Ba2 C2 N2 Nb1 Ta1 (Pmma, #51)
functional: r2SCAN meta-GGA
E_form: -0.86 eV/atom

Ge16 Hf15 Y1 (Cm, #8)
functional: r2SCAN meta-GGA
E_form: -0.70 eV/atom

KTe4 (P21/c)
functional: r2SCAN meta-GGA
E_form: -0.42 eV/atom

Al1 C29 N1 Si29 (Cm, #8)
functional: r2SCAN meta-GGA
E_form: -0.33 eV/atom